Simulation summary

| Compound | Space group | System | Theory | Remark | Result | experiment |
|---|---|---|---|---|---|---|
| lonsdaleite (C) | P63/mmc | -2% biaxial strain in the (0001) plane | SCC-DFTB (tight binding) | - | hole mass (harmonic mean over directions) 0.563 m_e; energy relative to the unstrained cell 22.89 meV/atom; mean in-plane stress, positive in tension -34.19 GPa | unstrained C (diamond, Fd-3m): hole mass = 0.75 m_e (Hall effective mass) |
| AuCuIn8Mn2 | P422 | +2% uniaxial strain along [110] | DFT (PBE) | - | mean transverse strain -0.558 % | - |
| CoNi2Cu | Cmmm | - | MACE-MPA-0 (machine-learned potential) | without LO-TO splitting | top optical phonon 276 cm-1 | - |
| SSe3TaW | P3m1 | - | DFT-LDA | doubtful: it includes the strain energy of another functional's geometry | energy of formation -0.78 eV/atom | - |
| SbBN2 | C2/m | - | PET-OMAD-S (machine-learned potential) | doubtful: it includes the strain energy of another functional's geometry | energy of formation -0.07 eV/atom | - |
| Hf4AuCuAl6 | C2/m | +1% biaxial strain in the (001) plane | DFT (PBEsol) | - | volume 16.9 Å³/atom | - |
| Al2In3N7Sc2 | R3m | - | DFT (r2SCAN) | - | hole mass (harmonic mean over directions) 0.608 m_e | - |
| Pd | - | - | DFT (PBE) | - | bulk modulus 171 GPa | bulk modulus = 184 GPa (fcc) |
| GeSi3 | P3m1 | +1.5% biaxial strain in the (0001) plane | DFT (r2SCAN) | - | mean electron mass 0.28 m_e | - |
| Cd3Se2Te | P63mc | - | WC | doubtful: it includes the strain energy of another functional's geometry | energy of formation -0.48 eV/atom | - |
| In5P3As2 | R3m | +1.2% biaxial strain in the (0001) plane | GFN1-xTB (tight binding) | - | volume 27.5 Å³/atom | - |
| C2NbTa | R-3m | +1.5% biaxial strain in the (0001) plane | DFT-LDA | - | density of states within about 0.2 eV of the Fermi level 0.337 states/eV per atom; mean Fermi velocity 7.463 10⁵ m/s; energy relative to the unstrained cell 8.847 meV/atom; mean in-plane stress, positive in tension 9.294 GPa | - |
| Al2GeO7Si | Cm | - | DFT (r2SCAN) | doubtful: it includes the strain energy of another functional's geometry | energy of formation -2.76 eV/atom | - |
| HfWCoSi2 | I-4m2 | - | PET-OMat-S (machine-learned potential) | without LO-TO splitting | top optical phonon 517 cm-1 | - |
| GaTe | - | sheet, +2.4% biaxial strain in its plane | DFT (r2SCAN) | - | calculated smallest direct gap 1.733 eV | - |
| O2Ti | P42/nmc | on the lattice of HfO2 | hybrid DFT (HSE06) | - | calculated band gap 3.27 eV | unstrained O2Ti (phase not stated): band gap = 3.0 eV (bulk) |
| OSe3Zn4 | R3m | - | DFT (PBEsol) | - | lowest optical phonon at the zone centre (negative if imaginary) -43.72 cm⁻¹ | - |
| GaInSc2Se6 | R3 | - | DFT (r2SCAN) | - | density 5.135 g/cm³; mean distance to the nearest neighbour 2.618 Å; lattice constant a 6.769 Å; lattice constant c 18.29 Å; mean distance from the Se site to its 4 nearest neighbours 2.711 Å | - |
| LaCrSeO6 | P-31c | - | PBE+U | - | lattice constant a 5.092 Å; lattice constant c 10.36 Å | - |
| macedonite (O3PbTi) | - | - | RPBE+U | doubtful: it relaxed to a cell whose proportions differ from the given one's by over 8% | static permittivity 24.8 | static permittivity = 200 (tetragonal perovskite, 298 K) |
| AlAs3In2SbTl | Cm | - | DFT (PBEsol) | - | density 5.838 g/cm³; mean distance to the nearest neighbour 2.589 Å; lattice constant a 14.31 Å; lattice constant b 4.328 Å; lattice constant c 7.526 Å; β of the conventional cell 99.86 ° | - |
| MoSi6W2 | C2/m | - | DFT (r2SCAN) | - | density of states within about 0.2 eV of the Fermi level 0.070 states/eV per atom | - |
| WMoSe3Te | - | sheet, +0.75% uniaxial strain along a shortest lattice vector | DFT (PBE) | - | calculated smallest direct gap 1.253 eV | - |
| AuCuNb2Si4 | P-4m2 | - | PET-MAD-S 1.6 (machine-learned potential) | - | energy of formation -0.36 eV/atom | - |
| YbSi | Cmcm | +1.6% uniaxial strain along [100] | DFT (r2SCAN) | - | lattice constant a 4.565 Å; lattice constant b 10.48 Å; lattice constant c 3.858 Å; density 7.235 g/cm³; mean distance to the nearest neighbour 2.746 Å; shortest distance from Si to its first shell of neighbours 2.422 Å | YbSi (Cmcm): a = 4.19, c = 3.77 Å (on the paper's own axes); unstrained YbSi (Cmcm): density = 8.169 g/cm³ (X-ray) |
| Ga2RhRu | Fm-3m | - | DFT-LDA | - | elastic constant C44 106.9 GPa; Poisson's ratio (Hill average) 0.300; longitudinal speed of sound in a polycrystal 5.849 km/s; transverse speed of sound in a polycrystal 3.126 km/s; elastic Debye temperature 440.4 K | - |
| SeTe7W4 | P3m1 | -1% biaxial strain in the (0001) plane | rev-vdW-DF2 | - | lattice constant a 3.470 Å; lattice constant c 28.11 Å; density 9.669 g/cm³; mean distance to the nearest neighbour 2.701 Å; shortest distance from Te to its first shell of neighbours 2.726 Å; longest distance from Te to its first shell of neighbours 2.733 Å | - |
| Ga4AlP5 | Imm2 | -1% biaxial strain in the (010) plane | DFT (PBE) | - | mean electron mass 0.40 m_e | - |
| CaSrO4 | I422 | +3% uniaxial strain along [001], other dimensions held | DFT (PBEsol) | - | energy relative to the unstrained cell 7.824 meV/atom; uniaxial stress, positive in tension 6.632 GPa | - |
| Sc3Ga2Al3N8 | P3m1 | - | PET-MAD-S 1.6 (machine-learned potential) | - | volume 12.1 Å³/atom | - |
| AuCu2Sn | P-6m2 | - | DFT (PBEsol) | - | energy of formation 0.07 eV/atom | - |
| Bi2Cu2MgO8Sr2 | I4/mmm | at 4.5 GPa | PBE+D3 | doubtful | density of states within about 0.4 eV of the Fermi level 0.159 states/eV per atom | - |